Simulation summary

At the r²SCAN+rVV10 level, Tl6MnTaS8 (thallium manganese tantalum sulfide) (P-43m) shows a magnetic moment of 0.12 μ_B/atom.

At the r²SCAN level, HfMnCo4 intermetallic (F-43m) shows a R(450 nm) of 55 %, a R(550 nm) of 58 %, a R(633 nm) of 62 % and a R(650 nm) of 62 %.